Computed values

| Formula | Symmetry | Method | Remark | ΔH_mix relative to TiN (Fm3̄m) and CrN (Fm3̄m) [meV per atom] |
|---|---|---|---|---|
| CrTi₃N₄ | Pm3̄m, no. 221 | AM05 | doubtful: it includes the strain energy of another functional's geometry | -27.37 |